gaseous CoCl2(OMe2)⁻, triplet, in loosely held pieces, anion of: dichloro(dimethyl ether)cobalt by ωB97X-D3(BJ) => Hirshfeld charge on the Co atom -0.06 e, Hirshfeld charge on each Cl atom -0.43 e, Hirshfeld spin population on the Co atom 1.93, Hirshfeld spin population on each Cl atom 0.04